First-principles data

Q: What does DFT-HSE06 give for a Ca₃SeS₂(101̄1) slab [P3̄m1] (terminated by half a plane of Se, with Ca beneath, from the bulk band edges)?
A: The ionization energy is 5.68 eV.

Q: What does DFT-HSE06 give for S on In's site in InGaS3 [Cmc21]?
A: The transition level above valence band (+1/0) is 0.73 eV, the transition level below conduction band (+1/0) is 2.04 eV, the transition level above valence band (0/-1) is 1.24 eV and the transition level below conduction band (0/-1) is 1.53 eV.

Task: estimate the DFT-r2SCAN result for the (211) surface of Mg4P6ON12 [I-43m] (ending in half a plane of N over 2 P).
Answer: work function 6.38 eV

Q: What does r²SCAN on a learned potential's paths give for diffusion of interstitial Fe in D03 CoFe₃ [Fm3̄m] (path: the easiest)?
A: The migration barrier is 0.24 eV.

Q: What does r²SCAN+rVV10 give for the (11-20) surface of MgHg4S5 [P3m1] (ending in MgHg4S5 over MgHg4S5, from the bulk band edges)?
A: The ionization energy is 5.41 eV.

Task: estimate the DFT-r2SCAN result for hole self-trapping in gallium niobate [C2/m].
Answer: trapping energy 0.57 eV, level above valence band 1.76 eV, distortion energy 1.19 eV and hopping barrier 0.12 eV

Task: estimate the DFT-HSE06 result for a Ge atom occupying a Si lattice site adjacent to the N vacancy (Ge_Si–V_N) in β-silicon nitride (remark: shallow levels aren't counted).
Answer: highest stable charge 3 e and lowest stable charge -3 e

Task: estimate the DFT-HSE06 result for a C₉H₆CoN₆O₂(100) slab [C2/m] (N-terminated, with N beneath, from the bulk band edges).
Answer: ionization energy 6.26 eV

Q: What does DFT-HSE06 give for a Nd atom occupying a Sr lattice site (Nd_Sr) in strontium stannate [Cmcm] (remark: 4f levels left out)?
A: The transition level above valence band (+1/0) is 4.09 eV and the transition level below conduction band (+1/0) is 0.03 eV.

Q: What does DFT-r2SCAN give for a strontium orthoplumbate(101) slab [Pbam] (O-terminated, with O beneath, from the bulk band edges)?
A: The electron affinity is 2.94 eV.

Task: estimate the DFT-r2SCAN result for a EuSi₆(100) slab [Cmcm] (EuSi₆-terminated, with EuSi₆ beneath).
Answer: outer atoms move out from slab middle (Eu) -0.03 Å

Q: What does r²SCAN with HSE06 band edges give for antisite S on the O sublattice (S_O) in Dy₂OS₂ [Pnma] (in the growth that favours it most) (remark: further charges may be stable)?
A: The formation energy with Fermi level in mid gap is 1.80 eV.

Task: estimate the RPA+ on r²SCAN's orbitals result for diffusion of interstitial B in zinc-blende gallium antimonide (+1 charge state).
Answer: migration barrier (in all three dimensions) 0.73 eV

Task: estimate the r²SCAN with HSE06 band edges result for Si on Sb's site in Sr2YSbO6 [P21/c] (remark: further charges may be stable).
Answer: unpaired electrons (charge 0) 1 and unpaired electrons (charge -1) 0.00

Task: estimate the r²SCAN+rVV10 with HSE06 band edges result for the Se vacancy (V_Se) in Ga₄Se₃S [P6₃mc] (site 2a at 0 0 0.36).
Answer: emission width at 300 K (hole capture at charge -1) 0.35 eV

Task: estimate the DFT-HSE06 result for a C atom occupying a N lattice site (C_N) in Hf₂N₂Se [P6₃/mmc].
Answer: transition level above valence band (0/-1) 0.18 eV and transition level below conduction band (0/-1) 1.29 eV